[GGA-PBEsol] rhombohedral BaTiO3, at 4 GPa: VRH shear modulus G = 79.92 GPa, polycrystalline Young's modulus (Hill) = 204.8 GPa, single-crystal elastic constant C11 = 310.5 GPa, single-crystal elastic constant C12 = 101.1 GPa, single-crystal elastic constant C13 = 69.21 GPa; vs observed: BaTiO3 (P4mm) at ambient pressure: shear modulus = 37 GPa (298 K), Young's modulus = 113 GPa
[GGA-PBEsol] MnAlSi [I4mm]: bulk modulus B0 = 182 GPa
[r²SCAN] RbTlCu2I4 [I222]: CBM effective mass = 3.08 m_0
[mBEEF] ordered MgSe0.5Te0.5 [P3m1], at 4.5 GPa: volume = 27.3 Å³/atom
[HSE] Mo5RuAgAl [Pmm2]: calculated E_gap = 0.00 eV
[r2SCAN0] Sr2CaGaN3 [P4/mmm], +3.6% shear strain between [110] and [001]: calculated E_gap = 1.23 eV
[HSE] Li3Ag [Cmmm]: electronic DOS in a window of about ±0.2 eV centered on the Fermi energy = 0.347 states/eV per atom, average Fermi velocity = 8.290 10⁵ m/s
[PET-OMAD-S (machine-learned potential)] GeSn2Se2Te [P3m1]: formation energy per atom = -0.32 eV/atom
[GGA-PBEsol] Sr2BiSbO6 [R-3]: mean high-frequency relative permittivity = 5.133, static refractive index n(0) averaged over directions = 2.266, Δn (ne − no) = -0.101
[r²SCAN] Mg4Zn2S3Se3 [P3m1], on the lattice of Cd4Zn2S3Se3 (remark: without LO-TO splitting): highest phonon wavenumber at q = 0 (without LO–TO splitting) = 358 cm⁻¹
[DFT-LDA] ZrTiSnS6 [P3m1]: CBM effective mass = 0.75 m_0
[r²SCAN] ZnTiF6 [Fm-3m], -3% biaxial strain in the (001) plane: ρ = 3.394 g/cm³, mean nearest-neighbour distance = 1.857 Å, shortest bond length from F to its first coordination sphere = 1.839 Å, longest F bond length in the first coordination shell = 2.061 Å, strain along the (001) plane normal = 1.304 %
[GGA-PBEsol] In3Ga3As4Sb2 [P3m1]: single-crystal elastic constant C44 = 24.84 GPa, Poisson's ratio (Hill) = 0.277, estimated Vickers hardness (empirical correlation) = 4.318 GPa, aggregate compressional wave velocity VP = 4.094 km s⁻¹, speed of sound (shear waves, polycrystal) = 2.273 km s⁻¹, Debye temperature derived from elastic moduli = 250.0 K
[GGA-PBEsol] Zr4SnC2As [P-6m2]: volume = 16.8 Å³/atom
[r²SCAN] RbGaGeBr2Cl4 [C2]: CBM effective mass = 1.05 m_0
[r²SCAN] LiYS2 [I41/amd]: formation energy per atom = -2.14 eV/atom